## orthorhombic B8N6PAs (Pmm2, no. 25), at 4.5 GPa
PBE+D3(BJ) results
atomic volume: 10 Å³/atom